The etch step (*Si)GeH2F + H2O(g) → *SiH + GeH2F(OH)(g) (H2O breaking the last Ge-Si back bond) on Si(111) with a single hydrogen atom chemisorbed on each first-layer silicon atom (simulation box with 1.15 nm² in-plane area) was studied in transition-state theory on HSE06-D3(BJ)//r²SCAN+rVV10 with a CCSD(T) cluster correction (remark: r2SCAN+rVV10 missed its lab check on barriers), where its log10 of the reaction rate per free site in s⁻¹ from the gas phase at 1 Torr and 25 °C equals -25.5, its log10 of the reaction rate per free site in s⁻¹ from the gas phase at 1 Torr and 250 °C equals -13.6, its log10 of the reaction rate per free site in s⁻¹ from the gas phase at 1 Torr and 600 °C equals -7.1, its base-10 logarithm of the first-order rate constant in s⁻¹ for reaction of the adsorbed reactant at 25 °C equals -19.5 and its base-10 logarithm of the first-order rate constant in s⁻¹ for reaction of the adsorbed reactant at 250 °C equals -6.3. the elementary step CH$_{3}$CH(CH$_{3}$)C(CH$_{3}$)CH$_{3}$* + * → CH$_{3}$C(CH$_{3}$)C(CH$_{3}$)CH$_{3}$* + H* on Ru(10$\bar{1}$5) was studied in RPBE//rev-vdW-DF2 (remark: not checked against measurements), where its reaction energy relative to isolated adsorbed species, without coadsorbate interactions equals -0.62 eV. Within PBEsol on rescaled r²SCAN geometries (VASP), Sb replacing P at the coherent twin interface with (111) twin plane in gallium(III) phosphide [F$\bar{4}$3m] (rotation-type twin, total supercell charge 0) (remark: not checked against measurements) is found to have an E$_{seg}$ at the site nearest the fault plane, negative for binding of -0.026 eV. Within HSE06 on r²SCAN geometries, an O atom (bonded to 1 In and 2 Ga at 1.84 to 2.15 Å) in amorphous InGaZnO4 (cooled at 3 K/ps) (defect-free, quenched sample 5) (remark: such values missed their lab check; a learned potential made the glass) is found to have a ¹⁷O quadrupole coupling constant (C_Q) of 2.12 MHz. Within transition-state theory on ωB97M-V//r²SCAN+rVV10, tetrakis(dimethylamido)hafnium adsorbed on a full inhibitor layer of trimethoxy(propyl)silane (bound by Si(nPr)(OMe)3 + H* → SiC5H13O2* + CH4O; 2.3 per nm²), less one molecule per cell, on monoclinic ZrO$_{2}$($\bar{1}$11), hydroxylated (4.5 bridging OH per nm²) (1.33 nm² of surface per supercell) (remark: not checked against measurements; with estimated vibrations) is found to have an Arrhenius parameter E$_{a}$ of molecular desorption at 250 °C of 2.73 eV, a log10 of the rate coefficient for molecular desorption in s⁻¹ at 150 °C of -7.4, a log10 of the rate coefficient for molecular desorption in s⁻¹ at 250 °C of -1.2 and a log10 of the rate coefficient for molecular desorption in s⁻¹ at 350 °C of 3.0. An O atom (bonded to 4 In; 3.57 Å from the defect) at an O vacancy (charge +2; the missing O was bonded to 4 In; nearest metals In at 2.3 Å, In at 2.3 Å, In at 2.5 Å, In at 3.0 Å and In at 3.2 Å) in amorphous indium-gallium oxide (3:1 In:Ga) was studied in HSE06 on r²SCAN geometries (remark: such values missed their lab check; a learned potential made the glass; includes a lasting rearrangement of the glass), where its ¹⁷O quadrupole coupling constant (C_Q) equals -2.90 MHz. Within PBE0-D3(BJ), the gas-phase reaction SnCl3(NHtBu) → SnCl3 + NHtBu (remark: not checked against measurements) is found to have a bond strength as the dissociation enthalpy at T = 298 K of 266.6 kJ mol⁻¹ and a reaction entropy at a temperature of 298 K and a pressure of 1 bar of 191 J/(mol K). Within scalar-relativistic r²SCAN, an isolated pair of neutral Ca and Se atoms (lowest electronic state found, positive if the Se end is positive) is found to have a dipole moment at a separation of 0.6 Å of -2.42 D, a dipole moment at a separation of 0.7 Å of -3.42 D, a dipole moment at a separation of 0.8 Å of -3.10 D, a dipole moment at a separation of 0.9 Å of -2.83 D, a dipole moment at a separation of 1 Å of -2.62 D and a dipole moment at a separation of 1.1 Å of -0.43 D. the loss of H⁻ from MoHCl$_{3}$ on gas-phase electron attachment to leave neutral MoCl$_{3}$ was studied in B2GP-PLYP-D3(BJ)//ωB97X-D3(BJ) (remark: not checked against measurements), where its thermochemical threshold E$_{th}$(0 K) equals 1.87 eV. A Zn atom (neighbours O at 1.92, 1.92, 1.96 and 2.00 Å; nearest metal Zn at 2.80 Å; 2.57 Å from the defect) at an O vacancy (charge +1; the missing O was bonded to 2 In, 1 Ga and 1 Zn; nearest metals In at 1.7 Å, Ga at 1.8 Å, Zn at 2.6 Å, In at 2.6 Å and Ga at 3.7 Å) in In-Ga-Zn oxide (amorphous, 1:3:2 metal atomic ratio) was studied in HSE06 on r²SCAN geometries (remark: a learned potential made the glass; this form is never the stable one in HSE06), where its s-like net spin within the atom's PAW radius equals -0.002 electrons, its p component of the local spin magnetization in the PAW sphere equals -0.002 electrons and its atomic d spin population ρ$_{d}$ within the PAW radius equals 0.004 electrons. The band of the Hf-O stretch of OH bonded to Hf (mixed with the motion of the slab's own bonds; the highest in wavenumber of 3 such; one mode per cell) at the reacting site before the step Hf-O-H* + HfCl4 → Hf-O-HfCl3* + HCl (earlier: HfCl4 binds at O-H and loses Cl as HCl, then H2O replaces the grafted group's Cl with OH, releasing HCl (three times)) on α-cristobalite SiO$_{2}$(101) surface with 4.9 single silanol groups per nm² (computational cell 1.6 nm² in area) was studied in r²SCAN+rVV10 (remark: less sure, as it couples to atoms that were held), where its proportion of the band due to the named motion equals 65 %. Within ωB97M-V//ωB97X-D3(BJ), gaseous PH2(NMe2) (name: (dimethylamino)phosphine) is found to have an E(cation//cation) − E(cation//neutral) of -0.88 eV.